Computed values

Q: What does DFT-HSE06 give for ZrRhNiCu (Pmmm, #47) (+4.5% [001] uniaxial strain)?
A: The calculated band gap is 0.00 eV.

Q: What does TPSSh give for K5AuP2 (R-3m, #166)?
A: The calculated band gap is 1.70 eV.

Q: What does PBEsol+DMFT give for NiAsTe (P3m1, #156)?
A: The calculated band gap is 0.00 eV.

Q: What does DD-PBE0 give for BeZnSnSiAs4 (I-4)?
A: The calculated band gap is 1.12 eV.